Within DFT-r2SCAN, TaNiGa (space group P-62m) ((0001) plane strained biaxially by +1%) is found to have a strain normal to the (0001) plane of -1.223 %.
Fe5Si (space group P-62m) ((0001) plane strained biaxially by +0.5%) was studied in DFT-PBEsol, where its strain normal to the (0001) plane equals -0.343 %.
Be2Zn5S7 (space group R3m) (+3% biaxial strain in the (0001) plane) was studied in DFT-HSE06, where its strain normal to the (0001) plane equals -1.557 %.
Within DFT-r2SCAN, Hg3S2Se (space group P63mc) ((0001) plane strained biaxially by +2%) is found to have a strain normal to the (0001) plane of -1.776 %.
21H-SiC ((0001) plane strained biaxially by -1%) was studied in DFT-HSE06, where its strain normal to the (0001) plane equals 0.207 %.
NiCo6Ge (space group P-6m2) (+0.75% biaxial strain in the (0001) plane) was studied in DFT-PBEsol, where its strain normal to the (0001) plane equals -0.501 %.
Ta2W3Mo2 (space group R-3m) ((0001) plane strained biaxially by +2%) was studied in DFT-r2SCAN, where its strain normal to the (0001) plane equals -1.933 %.
Within DFT-r2SCAN, rhombohedral perovskite LaCuO3 ((0001) plane strained biaxially by +1%) is found to have a strain normal to the (0001) plane of -0.832 %.
SiBi4Te7 (space group P-3m1) (+0.75% biaxial strain in the (0001) plane) was studied in r2SCAN+rVV10, where its strain normal to the (0001) plane equals -0.792 %.
InGa2Al3N6 (space group P3m1) ((0001) plane strained biaxially by -2.25%) was studied in DFT-PBEsol, where its strain normal to the (0001) plane equals 1.214 %.
Within DFT-r2SCAN, CeCo3B2 (space group P6/mmm) ((0001) plane strained biaxially by +2%) is found to have a strain normal to the (0001) plane of -2.199 %.
Within DFT-r2SCAN, InPbSb (space group P63mc) ((0001) plane strained biaxially by +3%) is found to have a strain normal to the (0001) plane of -2.592 %.
Within DFT-r2SCAN, perovskite LaNiO3 (space group R-3c) ((0001) plane strained biaxially by +1.5%) is found to have a strain normal to the (0001) plane of -1.182 %.
Within r2SCAN+D3(BJ), CuAgIrBr6 (space group R3) ((0001) plane strained biaxially by -1.2%) is found to have a strain normal to the (0001) plane of 1.133 %.
ZnS (space group P63mc) (+2% biaxial strain in the (0001) plane) was studied in DFT-r2SCAN, where its strain normal to the (0001) plane equals -1.153 %.
Within DFT-r2SCAN, CaZnSi (space group P63/mmc) ((0001) plane strained biaxially by -0.75%) is found to have a strain normal to the (0001) plane of 0.670 %.